First-principles data

r²SCAN gives the (10-10) surface of InBiO2 [R-3m] (8.7 Å thick) a computed band gap of 0.00 eV.

HSE06@PBE predicts that the (010) surface of KCNSe [Pbcm] (10.0 Å thick) has a computed band gap of 4.60 eV.

HSE06 predicts that the (11-20) surface of Mo2CrRuN4 [P3m1] (4.2 Å thick) has a computed band gap of 0.00 eV.

HSE06 gives the (101) surface of Mg2TiAu3 [P4/mmm] (6.0 Å thick) a computed band gap of 0.00 eV.

r²SCAN gives NaScS2 [R-3m] a computed band gap of 2.06 eV.

r2SCAN+rVV10+SOC gives the (001) surface of YCoAl2 [Cmcm] (7.0 Å thick) a computed band gap of 0.00 eV.

SOGGA gives ScAuIn [P63/mmc] a computed band gap of 0.00 eV.

r²SCAN predicts that Bi2Sb6Te9S3 [Pm] has a computed band gap of 0.58 eV.

HSE06 predicts that the (10-10) surface of PdPtSb2 [P-3m1] (10.7 Å film) has a computed band gap of 0.00 eV.

HSE06 predicts that K2TlPO4 [I-42m] has a computed band gap of 4.76 eV.

HSE06 predicts that a film with its surfaces parallel to the (100) planes of Ba6CaMg (~10 Å slab cut parallel to {110} of the tetragonal parent structure, with Y occupying the outermost Ca sites) has a computed band gap of 0.00 eV.

PBEsol predicts that the (110) surface of Ta5Cu [C2/m] (12.8 Å film) has a computed band gap of 0.00 eV.